Simulation summary

When the reaction O-SiH(OH)2* + H2O → O-Si(OH)3* + H2 (co-reactant's ligand exchange; following O-H* + SiH(NMe2)3 → O-SiH(NMe2)2* + HNMe2 and then O-SiH(NMe2)2* + H2O → O-SiH(NMe2)(OH)* + HNMe2 and then O-SiH(NMe2)(OH)* + H2O → O-SiH(OH)2* + HNMe2; the grafted Si is bonded to one O of the surface) on (101)-oriented alpha-cristobalite SiO2 with a silanol number of 4.9 OH/nm2 (all single silanols) (slab area 1.63 nm² per cell) is calculated with transition-state theory on HSE06-D3(BJ)//r²SCAN+rVV10 with a CCSD(T) cluster correction (remark: r2SCAN+rVV10 missed its lab check on barriers; a higher saddle may lie on the way), the log10 of the reaction rate per free site (s⁻¹) from the gas phase at 1 Torr and 100 °C is -15.5, the log10 of the reaction rate per free site (s⁻¹) from the gas phase at 1 Torr and 200 °C is -11.8, the log10 of the reaction rate per free site (s⁻¹) from the gas phase at 1 Torr and 300 °C is -9.4, the log10 of the reaction rate per free site (s⁻¹) from the gas phase at 1 Torr and 400 °C is -7.7, the log10 k for the surface reaction of the adsorbed reactant (k in s⁻¹, 100 °C) is -13.7 and the log10 k for the surface reaction of the adsorbed reactant (k in s⁻¹, 200 °C) is -8.2.
We ran LAK with a full core hole on r²SCAN geometries on an O atom (neighbours Zn at 1.87 Å (which has 4 O), Zn at 1.95 Å (4 O), In at 2.03 Å (5 O)) in indium zinc oxide (amorphous, 1 In per 1 Zn) (quenched structure 5, no defects, broadening of 1 eV, energy axis shifted so the ZnO peak matches experiment) (remark: such values missed their lab check; a learned potential made the glass) and found that its onset energy of the oxygen K-edge NEXAFS spectrum at the 0.25 Mb level is 530.76 eV, its centroid energy of the O K-edge absorption spectrum between 528 and 548 eV is 538.46 eV, its position of the 1st of 4 absorption peaks at the O K edge is 533.5 eV, its photon energy of O K-edge absorption peak 2 of 4 is 536.8 eV, its oxygen K-edge NEXAFS peak position (3rd peak out of 4) is 542.3 eV and its X-ray absorption peak energy Ep (O K edge, 4th of 4 peaks) is 544.9 eV.
When an O atom (neighbours Ga at 1.75 Å (which has 3 O), In at 2.15 Å (5 O), In at 2.26 Å (7 O); 2.79 Å from the defect) at an O vacancy (charge +2; the missing O was bonded to 2 Ga; nearest metals Ga at 2.2 Å, Ga at 2.7 Å, Ga at 2.9 Å, In at 3.4 Å and In at 3.5 Å) in indium gallium oxide (amorphous, 1 In per 2 Ga) is calculated with r2SCAN (remark: not checked against measurements; a learned potential made the glass; without the cell's charged background, about 0.2 eV higher per unit of positive charge; with the core hole its sign may differ), the initial-state O 1s core-level shift (CLS) from the mean O binding energy in the defect-free film is 0.44 eV and the ΔEB(O 1s, initial state) with respect to the same site in the defect-free cell is 0.78 eV.
We ran r²SCAN ΔSCF on N on P's site next to O on P's site in zinc-blende GaP in F-43m (charge -1, atom: O with 3 Ga at 1.93 to 2.02 Å, part of the defect) (remark: such values missed their lab check; one k-point can split like atoms by about 0.3 eV) and found that its O 1s BE shift referenced to the oxygen-on-phosphorus defect with charge +1 is -1.08 eV, its initial-state contribution to the O 1s core-level shift relative to substitutional O on the P site in charge state +1 is -1.23 eV and its final-state component of the O 1s CLS (vs. O_P with q = +1) is 0.15 eV.